formula & space group & case & expt. & method & remark & result \\
\hline
CaCoGa$_{4}$ & Cmcm, #63 & germanium substitutional on gallium ($\mathrm{Ge_{Ga}}$) (4-fold site), 12.5% Ge substitution & - & r²SCAN & - & electronic DOS in a window of about ±0.4 eV centered on the Fermi energy 0.418 states/eV per atom \\
InAl4PAs4 & R3m & Ge substituting for As (site 3 of 4), 1 in 16 & - & r²SCAN & doubtful: the moment doesn't fit the electron count, so bands are partly filled on this k-mesh & total magnetic moment per cell 0.556 μ_B; largest local spin magnetic moment μ$_{spin}$ 0.092 μ_B \\
NaMg2AlS4 & I-42m & neutral Mg-on-Al antisite, 64-atom cell & - & PBEsol & - & total magnetic moment per cell 1 μ_B; largest local spin magnetic moment μ$_{spin}$ 0.119 μ_B \\
Hf$_{3}$Zr$_{3}$AuSb$_{2}$ & P$\bar{6}$2m, #189 & (10$\bar{1}$0)-oriented surface, film thickness 13.3 Å & - & PET-OMat-S (machine-learned potential) & - & surface energy γ 1.51 J/m^2 \\
MnCu$_{2}$Ga & Fm$\bar{3}$m, #225 & (110)-oriented surface, film thickness 4.1 Å & - & BEEF-vdW & - & electronic DOS in a window of about ±0.2 eV centered on the Fermi energy 0.544 states/eV per atom; largest local spin magnetic moment μ$_{spin}$ 3.899 μ_B \\
BiSb$_{5}$Se$_{6}$Te$_{3}$ & P1, #1 & neutral bismuth self-interstitial ($\mathrm{Bi_{i}}$), relative to the pure elements, supercell of 30 atoms & - & HSE06+D3(BJ) & doubtful: it includes the strain energy of another functional's geometry & defect formation energy 1.51 eV \\
Sc$_{2}$Au$_{3}$In & P$\bar{3}$m1, #164 & (10$\bar{1}$0)-oriented surface, film thickness 4.1 Å & - & mBEEF & doubtful: it includes the strain energy of another functional's geometry & surface energy γ 1.15 J/m^2 \\
MgY$_{3}$Cu$_{8}$ & Cm, #8 & neutral copper vacancy ($\mathrm{V_{Cu}}$) (site 4 of 4), cell size N$_{atoms}$ = 36 & - & r²SCAN+D3(BJ)-ATM & - & electronic DOS in a window of about ±0.4 eV centered on the Fermi energy 0.571 states/eV per atom \\
LaAg4Sn & F-43m & neutral Sn-on-Ag antisite, 24-atom cell & - & AM05 & - & electronic DOS in a window of about ±0.4 eV centered on the Fermi energy 0.493 states/eV per atom \\
Cu$_{2}$CdSnS$_{2}$Se$_{2}$ & Fmm2, #42 & bismuth substitutional on tin ($\mathrm{Bi_{Sn}}$), substitution level 1/4 & - & r²SCAN+rVV10 & doubtful: the moment doesn't fit the electron count, so bands are partly filled on this k-mesh & total magnetic moment per cell 0.649 μ_B; largest local spin magnetic moment μ$_{spin}$ 0.072 μ_B \\
Na2CN2 & C2/m & - & - & r²SCAN & - & formation energy per atom -0.60 eV atom⁻¹ \\
HfWO$_{4}$ & C2/m, #12 & - & - & r²SCAN & - & formation energy per atom -2.75 eV atom⁻¹ \\
V$_{4}$O$_{2}$H$_{7}$F & P1, #1 & - & - & vdW-DF2 & doubtful: it includes the strain energy of another functional's geometry & energy of mixing ΔE$_{mix}$ (reference states: V$_{2}$OF$_{4}$ and V$_{2}$OH$_{4}$, both in space group C2/c) 16.20 meV per atom \\
Co$_{2}$Pt$_{6}$Ni & Fmmm, #69 & (010)-oriented surface, film thickness 11.2 Å & - & BEEF-vdW & - & vacuum work function 5.61 eV \\
In$_{2}$Te & - & (100)-oriented film, thickness t ≈ 9 Å & - & HSEsol & - & electronic DOS in a window of about ±0.2 eV centered on the Fermi energy 0.263 states/eV per atom \\
Co7Al & Fm-3m & Rh substituting for Co (next to 12 Co), 1 in 28 & - & HISS & - & electronic DOS in a window of about ±0.4 eV centered on the Fermi energy 0.248 states/eV per atom; spin polarisation near the Fermi level -3.36 %; total magnetic moment per cell 44.39 μ_B; largest local spin magnetic moment μ$_{spin}$ 1.827 μ_B \\
RbMgSb & P4/nmm & (100) surface, 17.0 Å film & - & LDA & - & VBM depth below vacuum 3.68 eV \\
Sc$_{4}$ZrCu & P4/mmm, #123 & zinc substitutional on copper ($\mathrm{Zn_{Cu}}$), substitution level 1/4 & - & r²SCAN & - & electronic DOS in a window of about ±0.4 eV centered on the Fermi energy 1.223 states/eV per atom \\
PtTa$_{2}$Se$_{6}$ & - & two-dimensional (2D) nanosheet & - & r²SCAN & - & lattice parameter a 3.409 Å; unit cell dimension b 19.05 Å; height difference Δz between the highest and lowest atoms 3.866 Å \\
Ag$_{3}$Cu$_{2}$Al$_{3}$ & P3m1, #156 & neutral aluminum-on-copper antisite defect ($\mathrm{Al_{Cu}}$) (next to 3 Al and 9 Cu), cell size N$_{atoms}$ = 32 & - & rMS-RPBEl & - & electronic DOS in a window of about ±0.4 eV centered on the Fermi energy 0.316 states/eV per atom \\
V$_{4}$Se$_{3}$S & Pm, #6 & - & - & PBEsol & - & mean atomic volume 14.6 Å³/atom \\
A15 Cr3Pt & Pm-3n & Mn substituting for Pt, 1 in 8 & - & MACE-MPA-0 (machine-learned potential) & - & ΔE$_{sub}$ 0.62 eV \\
Hf4ZrC2N3 & I4mm & - & - & r²SCAN & - & electronic DOS in a window of about ±0.2 eV centered on the Fermi energy 0.235 states/eV per atom \\
Ti9ZnIn2 & P4/mmm & neutral Ti vacancy (site 4 of 4), 24-atom cell & - & HSE06 & - & electronic DOS in a window of about ±0.4 eV centered on the Fermi energy 0.886 states/eV per atom \\
KScSe$_{2}$ & R$\bar{3}$m, #166 & (11$\bar{2}$0)-oriented surface, film thickness 3.9 Å & - & PBEsol & - & VBM depth below vacuum 5.21 eV \\
Pd$_{2}$SiGeSe$_{6}$ & Cm, #8 & - & - & r²SCANh & - & strong-absorption onset (α = 10 μm⁻¹) 2.351 eV; reflectivity R(λ = 589 nm) 32.36 %; refractive index at 589 nm 3.634; 589 nm extinction coefficient 0.131; refractive index at 193 nm 2.226; 193 nm extinction coefficient 1.758 \\
PtNi$_{2}$Sn$_{4}$ & R$\bar{3}$m, #166 & neutral platinum-on-tin antisite defect ($\mathrm{Pt_{Sn}}$) (10-fold site), relative to the pure elements, supercell of 28 atoms & - & HSE06 & doubtful: it includes the strain energy of another functional's geometry & defect formation energy 0.24 eV \\
2H-YCuO$_{2}$ & P6$_{3}$/mmc, #194 & rhenium substitutional on yttrium ($\mathrm{Re_{Y}}$), substitution level 1/8 & undoped YCuO2 (phase not stated): optical gap = 3.5 eV & HSE06 & doubtful & theoretical largest E$_{g}$ near the Fermi energy 1.240 eV \\
Ba3Pd2Ag7 & R-3m & - & - & PBEsol & - & formation energy per atom -0.23 eV atom⁻¹ \\
Y4P3Se & I4/mmm & Bi substituting for Y (next to 5 P and 1 Se), 1 in 16 & - & HSE06 & - & electronic DOS in a window of about ±0.4 eV centered on the Fermi energy 0.188 states/eV per atom \\
AuAg$_{6}$Zn$_{2}$ & C2/m, #12 & (001)-oriented surface, film thickness 9.5 Å & - & r²SCAN & - & vacuum work function 4.29 eV \\
Sc$_{7}$Te & Cmcm, #63 & chlorine substitutional on tellurium ($\mathrm{Cl_{Te}}$), substitution level 1/4 & - & r²SCAN & - & ΔE$_{sub}$ 0.34 eV \\